crystal & symmetry & system & method & remark & result \\
\hline
BaSr & P-3m1 & (10-10) surface, 3.7 Å film & r2SCAN meta-GGA & - & work function 2.41 eV \\
Hf3PTe3 & P21/m & Se_Te (4-fold site), 1 in 12 & r2SCAN meta-GGA & - & cell length a 8.017 Å; cell length b 3.904 Å; unit cell dimension c 11.04 Å; average of the 4 shortest interatomic distances from the doping site 2.808 Å; per-atom volume change ΔV/V0 -1.106 % \\
TiNiAl5 & Cm & - & DFT-LDA & - & DOS within ~0.4 eV of EF 0.610 states/eV per atom \\
Y3PtAl3Ge2 & P-62m & - & r2SCAN meta-GGA & - & cell length a 6.972 Å; unit cell dimension c 4.229 Å; crystal density 6.419 g/cm^3; ⟨dNN⟩ 2.757 Å; closest atom–atom distance 2.656 Å \\
BaSr3Pd2Ag6Ga8 & Fmm2 & - & HSE06 hybrid DFT & - & ΔEf -0.40 eV/atom \\
Rb2HgGeSe4 & I-42m & (001)-oriented surface, 13.8 Å film & r2SCAN meta-GGA & - & work function 5.40 eV \\
Mo3Co3Al2 & R32 & (10-10)-oriented surface, 6.0 Å film & SOGGA & - & work function 4.56 eV \\
RbAmO2F2 & R-3m & (11-20)-oriented surface, 4.2 Å film & GGA-PBEsol & - & ⟨dNN⟩ 2.138 Å; separation of the film's two opposite outermost atomic planes 2.992 Å; closest atom–atom distance 1.812 Å \\
CoNi6Cu & P4/mmm & neutral Co_Ni (next to 4 Co and 8 Ni), 32-atom cell, from the pure elements & SevenNet-0 (machine-learned potential) & - & defect formation energy 0.10 eV \\
Mg2NiAg & Fm-3m & (110)-oriented surface, 8.9 Å film & r2SCAN meta-GGA & - & E_surf 1.09 J/m^2 \\
V3Zn3Al & P63/m & - & BLYP & doubtful: it includes the strain energy of another functional's geometry & ΔEf -0.08 eV/atom \\
Sc2CuSe & Cmcm & - & r2SCAN meta-GGA & - & cell length a 3.719 Å; cell length b 21.27 Å; unit cell dimension c 3.863 Å; crystal density 5.052 g/cm^3; ⟨dNN⟩ 2.676 Å; closest atom–atom distance 2.565 Å \\
YScPt & P-62m & (10-10) surface, 6.1 Å film & r2SCAN+SOC & doubtful: it includes the strain energy of another functional's geometry & E_surf 1.36 J/m^2 \\
Y3IrNi2Al3 & P-62m & - & PET-OMat-S (machine-learned potential) & without LO-TO splitting & ω_max(Γ) 299 cm^-1 \\
orthorhombic GdCrO3 & - & - & rMS-RPBEl & not the ground state & largest local magnetic moment (spin contribution) 6.831 μ_B \\
LaAs2 & P21/c & (001)-oriented surface, 15.2 Å film & HISS+SOC & - & valence band maximum below the vacuum level 3.92 eV \\